We ran r2SCAN+SOC on a (110)-oriented surface of cubic RuPdAs (space group F-43m) (film 10.1 angstroms in thickness) and found that its mean density of states in a window of roughly ±0.2 eV centred on EF is 0.579 states/eV per atom.

We ran r2SCAN on a (11-20)-oriented surface of rhombohedral Ni2CuAl2 (space group R3m) (film 5.3 angstroms in thickness) and found that its mean density of states in a window of roughly ±0.2 eV centred on EF is 0.560 states/eV per atom.

We ran r2SCAN on a (010)-oriented surface of monoclinic Ta3Mo (space group P2_1/m) (film 9.2 angstroms in thickness) and found that its mean density of states in a window of roughly ±0.2 eV centred on EF is 0.895 states/eV per atom.

We ran HISS on a (110)-oriented surface of tetragonal ScTa4Fe5 (space group P4/mmm) (film 4.3 angstroms in thickness) and found that its mean density of states in a window of roughly ±0.2 eV centred on EF is 0.297 states/eV per atom, its electron spin polarization in an energy window around EF is -8.58 % and its maximum local spin moment is 2.602 μB.

We ran HSE12 on a (110)-oriented surface of tetragonal Y4ScCu5 (space group P4/mmm) (film 7.2 angstroms in thickness) (remark: doubtful) and found that its mean density of states in a window of roughly ±0.2 eV centred on EF is 0.535 states/eV per atom.

When a (111)-oriented surface of cubic Zr3Sn (space group Pm-3m) (film 15.3 angstroms in thickness) is calculated with r2SCAN, the mean density of states in a window of roughly ±0.2 eV centred on EF is 1.071 states/eV per atom.

When tetragonal TaMo6 (space group I4/mmm) is calculated with r2SCAN, the mean density of states in a window of roughly ±0.2 eV centred on EF is 0.445 states/eV per atom.

When tetragonal LaCuNiGe2 (space group I-4m2) is calculated with SG4, the mean density of states in a window of roughly ±0.2 eV centred on EF is 0.457 states/eV per atom.

When a (110)-oriented surface of tetragonal TiPt2Al (space group P4/mmm) (film 8.0 angstroms in thickness) is calculated with HISS+SOC, the mean density of states in a window of roughly ±0.2 eV centred on EF is 0.372 states/eV per atom.

When a (001)-oriented surface of tetragonal Ni4InSn6 (space group I-42m) (film 9.4 angstroms in thickness) is calculated with optB86b-vdW, the mean density of states in a window of roughly ±0.2 eV centred on EF is 0.580 states/eV per atom.

When monoclinic Zr2VS4Te2 (space group Cm) is calculated with GAM, the mean density of states in a window of roughly ±0.2 eV centred on EF is 0.571 states/eV per atom, the electron spin polarization in an energy window around EF is 75.94 % and the maximum local spin moment is 1.654 μB.

We ran LDA on a (101)-oriented surface of tetragonal Co4Zn (space group I4/m) (film 8.9 angstroms in thickness) and found that its mean density of states in a window of roughly ±0.2 eV centred on EF is 1.263 states/eV per atom, its electron spin polarization in an energy window around EF is -66.29 % and its maximum local spin moment is 1.707 μB.